VWGe4 [C2/m], (100) in-plane biaxial strain of -1.6%; LDA; DOS within ~0.2 eV of E_F 0.377 states/eV per atom
Hf6Al2C [Fm-3m]; PBEsol; DOS within ~0.2 eV of E_F 1.268 states/eV per atom
Pb2CoVO6 [Fm-3m], constrained to the Pb2CoNbO6 lattice; mBEEF; DOS within ~0.2 eV of E_F 0.380 states/eV per atom; spin polarization near E_F -97.28 %; maximum site-projected spin moment 2.939 μB
FeRh4In5 [P4/mmm]; TM; DOS within ~0.2 eV of E_F 0.406 states/eV per atom; spin polarization near E_F -6.19 %; maximum site-projected spin moment 2.144 μB
Ag2HgPbS2Te2 [C2]; OFR2; DOS within ~0.2 eV of E_F 0.216 states/eV per atom
BaEuIrZn6 [P3m1], constrained to the BaCaIrZn6 lattice; HISS; DOS within ~0.2 eV of E_F 0.394 states/eV per atom; spin polarization near E_F 4.57 %; maximum site-projected spin moment 7.001 μB
Mn2Au3 [I4/mmm]; rSCAN; DOS within ~0.2 eV of E_F 0.360 states/eV per atom; spin polarization near E_F -20.95 %; maximum site-projected spin moment 4.143 μB
Pt2PdSi2 [P4/mbm]; r²SCAN+rVV10; DOS within ~0.2 eV of E_F 0.129 states/eV per atom
ordered Ga1.5Al0.5NAs [Pm], constrained to the Ga3AlN2P2 lattice; r2SCAN; DOS within ~0.2 eV of E_F 0.022 states/eV per atom
FePd7 [Fm-3m], ε_biax = +2.25% in the (110) plane, all other strains zero; HSE06; DOS within ~0.2 eV of E_F 0.482 states/eV per atom; spin polarization near E_F -63.36 %; maximum site-projected spin moment 3.856 μB
MnFe3Co2Ni4 [Pmm2]; r2SCAN; DOS within ~0.2 eV of E_F 0.688 states/eV per atom; spin polarization near E_F -57.86 %; maximum site-projected spin moment 3.474 μB
Co2Pt2Ni3 [R-3m]; r2SCAN; DOS within ~0.2 eV of E_F 1.051 states/eV per atom; spin polarization near E_F -71.47 %; maximum site-projected spin moment 2.062 μB
CaNiO2 [P4/mmm], at 4 GPa; r2SCAN (remark: doubtful: the average over energy may be far from the value at the Fermi level itself, and can even change the other way); DOS within ~0.2 eV of E_F 0.460 states/eV per atom
Ti4CuAl [P4/mmm]; r2SCAN; DOS within ~0.2 eV of E_F 0.814 states/eV per atom
Hf5Os4Co [P4/mmm], (001) in-plane biaxial strain of +3%; HSEsol (remark: doubtful); DOS within ~0.2 eV of E_F 0.207 states/eV per atom
A15 Nb3Au, ε_biax = +3% in the (111) plane, all other strains zero; r2SCAN; DOS within ~0.2 eV of E_F 1.492 states/eV per atom; half-trace of the in-plane stress tensor (compression negative) 10.82 GPa
Ta5WFe4 [P4/mmm], at p = 3 GPa; HISS; DOS within ~0.2 eV of E_F 0.395 states/eV per atom; spin polarization near E_F 37.17 %; maximum site-projected spin moment 2.396 μB
IrGe [Pnma], at p = 12 GPa; rSCAN; DOS within ~0.2 eV of E_F 0.463 states/eV per atom
TaPd2Au [I4/mmm], constrained to the TaPd2Cu lattice; LDA; DOS within ~0.2 eV of E_F 0.539 states/eV per atom; mean Fermi speed 3.851 10⁵ m/s
ordered Sc2S0.5Se2.5 [C2/m], under uniaxial strain of +2.4% in the [100] direction, other dimensions fixed; PBEsol (remark: doubtful: the average over energy may be far from the value at the Fermi level itself, and can even change the other way); DOS within ~0.2 eV of E_F 0.158 states/eV per atom
CsCl-type IrAl, ε_biax = +1.5% in the (111) plane, all other strains zero; LDA; DOS within ~0.2 eV of E_F 0.339 states/eV per atom; total energy per atom referenced to zero strain 10.62 meV per atom; half-trace of the in-plane stress tensor (compression negative) 8.392 GPa
NiBiNO [P4/nmm]; r2SCAN; DOS within ~0.2 eV of E_F 0.214 states/eV per atom
RbGeTe2 [I4/mcm], constrained to the RbSnTe2 lattice; optB86b-vdW; DOS within ~0.2 eV of E_F 0.448 states/eV per atom
Ca2InAgTe4 [P2/m]; r2SCAN; DOS within ~0.2 eV of E_F 0.184 states/eV per atom